crystal; space group; functional; result
Sc2Au2Sn; P4/mbm; r2SCAN meta-GGA; average volume per atom 20.4 Å³/atom
tetragonal CeMg2Ge2; P4/mmm; r2SCAN meta-GGA; "site magnetic moment (max.) 0.96 Bohr magnetons; saturation magnetic polarisation Js 0.00 T; magnitude of the spin polarization at the Fermi level 0.0 %; energy by which FM order is favored over the best competing order -15 meV per magnetic atom"